Computed values

CH3CH2I adsorbate on Mo(110) precovered with ethylcyclopentadienyl at an areal density of 2.3 nm⁻², simulation cell of 1.75 nm² in the surface plane
functional: rev-vdW-DF2
net QTAIM charge on the adsorbate: -0.19 e
work function shift upon adsorption: 0.00 eV
maximum harmonic vibrational wavenumber of the adsorbate: 3046 cm⁻¹

WF6 on an isolated monolayer of MoSe2, non-dissociative adsorption, θ = 0.66 nm⁻²
functional: r²SCAN+rVV10
net atoms-in-molecules (Bader) charge on the adsorbate: -0.05 e
vacuum energy level shift on adsorption: 0.02 eV

Ir(C2H4)2(acac) adsorbed on Ir(111) precovered with 15.5 Zn per nm², 1.61 nm² cell, acac: acetylacetonate
functional: rev-vdW-DF2
net QTAIM charge on the adsorbate: -0.07 e
work function shift upon adsorption: -0.45 eV
maximum harmonic vibrational wavenumber of the adsorbate: 3102 cm⁻¹

HCOO on Ru(0001) with 1.9 chd nm⁻² preadsorbed, 1.59 nm² cell, chd: 1,3-cyclohexadiene
functional: rev-vdW-DF2
net QTAIM charge on the adsorbate: -0.65 e
work function shift upon adsorption: -0.09 eV
maximum harmonic vibrational wavenumber of the adsorbate: 2916 cm⁻¹

Ta(NMe2)5 adsorbed on bare Cu2O(111), coverage 0.81 per nm², intact
functional: r²SCAN+rVV10
net atoms-in-molecules (Bader) charge on the adsorbate: 0.12 e
vacuum energy level shift on adsorption: -1.07 eV

CNH2 adsorbed on Al/Ru-terminated RuAl(110)
functional: rev-vdW-DF2
net QTAIM charge on the adsorbate: -0.40 e
work-function difference between the surface with and without the adsorbate, one adsorbate per 1.01 nm²: -0.74 eV
maximum harmonic vibrational wavenumber of the adsorbate: 3510 cm⁻¹

CH3NCH adsorbed on Pt(111)
functional: rev-vdW-DF2
net QTAIM charge on the adsorbate: 0.04 e
work-function difference between the surface with and without the adsorbate, one adsorbate per 1.29 nm²: -0.91 eV
maximum harmonic vibrational wavenumber of the adsorbate: 3021 cm⁻¹

NH adsorbed on Rh(100)
functional: rev-vdW-DF2
net QTAIM charge on the adsorbate: -0.57 e
work-function difference between the surface with and without the adsorbate, one adsorbate per 1.16 nm²: -0.23 eV
maximum harmonic vibrational wavenumber of the adsorbate: 3310 cm⁻¹

SiH3Cl adsorbed on Si-terminated CoSi2(111) precovered with 3.6 CO per nm², 1.12 nm² cell
functional: rev-vdW-DF2
net QTAIM charge on the adsorbate: 0.00 e
work function shift upon adsorption: -0.27 eV
maximum harmonic vibrational wavenumber of the adsorbate: 2201 cm⁻¹

Rh(CH2CHCH2) on Al/Rh-terminated RhAl(110) in the presence of preadsorbed chlorine (3.0 × 10¹⁴ atoms/cm²), simulation cell of 1.01 nm² in the surface plane
functional: rev-vdW-DF2
remark: the layer rearranges into a higher form than its reference, and a lower one may exist
net QTAIM charge on the adsorbate: -0.43 e
work function shift upon adsorption: -0.65 eV
maximum harmonic vibrational wavenumber of the adsorbate: 3123 cm⁻¹

SiH3(NMe2) adsorbed on β-Si3N4(0001) with 6.0 Si-H and 6.0 NH per nm², coverage 0.67 per nm², intact
functional: r²SCAN+rVV10
net atoms-in-molecules (Bader) charge on the adsorbate: 0.01 e
vacuum energy level shift on adsorption: -0.16 eV

CHF3 on Si(111) terminated by one CH3 group per surface Si atom, non-dissociative adsorption, θ = 0.87 nm⁻²
functional: r²SCAN+rVV10
net atoms-in-molecules (Bader) charge on the adsorbate: -0.02 e
vacuum energy level shift on adsorption: 0.14 eV